First-principles data

According to r²SCAN, beryllium interstitial in amorphous Ni$_{50}$Zr$_{50}$ (relaxation started from the biggest holes in the network, averaged over sites) (remark: a learned potential made the glass) has a μ(Be) at the saddle point, lowest-barrier hop of 0 Bohr magnetons and a minimum Be–neighbour separation at the saddle point of the most facile hop of 2.12 Å.
At the r²SCAN level, beryllium interstitial in amorphous Ru$_{50}$Ti$_{50}$ (relaxation started from the biggest holes in the network, averaged over sites) (remark: a learned potential made the glass) shows a μ(Be) at the saddle point, lowest-barrier hop of 0 Bohr magnetons and a minimum Be–neighbour separation at the saddle point of the most facile hop of 2.19 Å.